Calculated properties

SrCa2Ga [Cmcm] | DFT-r2SCAN | stiffness coefficient c11: 49.9 GPa | stiffness coefficient c12: 6.6 GPa | stiffness coefficient c13: 22.3 GPa | stiffness coefficient c22: 40.3 GPa | stiffness coefficient c23: 17.4 GPa | stiffness coefficient c33: 24.6 GPa
K2MgSnSe4 [I-42m] | r²SCAN+rVV10 | stiffness coefficient c11: 47.0 GPa | stiffness coefficient c12: 13.0 GPa | stiffness coefficient c13: 10.9 GPa | stiffness coefficient c33: 79.5 GPa | stiffness coefficient c44: 13.9 GPa | stiffness coefficient c66: 13.1 GPa
SrTa2O6 [No. 162] | DFT-r2SCAN | stiffness coefficient c11: 253 GPa | stiffness coefficient c12: 132 GPa | stiffness coefficient c13: 54.9 GPa | stiffness coefficient c33: 100 GPa | stiffness coefficient c44: 38.6 GPa | stiffness coefficient c15: 17.0 GPa
PtSn4-type IrSn4 | DFT-r2SCAN | stiffness coefficient c11: 137 GPa | stiffness coefficient c12: 67.9 GPa | stiffness coefficient c13: 52.5 GPa | stiffness coefficient c22: 116 GPa | stiffness coefficient c23: 60.9 GPa | stiffness coefficient c33: 135 GPa
Y4SbAsSe2 [No. 10] | r²SCAN+rVV10 | stiffness coefficient c46: 23.7 GPa
V2MoTe6 [C2/m] | r²SCAN+rVV10 | stiffness coefficient c44: 26.9 GPa | stiffness coefficient c55: 14.9 GPa | stiffness coefficient c66: 27.9 GPa | stiffness coefficient c15: 0.7 GPa | stiffness coefficient c25: 1.6 GPa | stiffness coefficient c35: 11.2 GPa
Sr3Ge2As4 [P21/c] | r²SCAN+rVV10 | stiffness coefficient c46: 10.6 GPa
SrCuIn [No. 12] | DFT-r2SCAN | stiffness coefficient c46: 5.6 GPa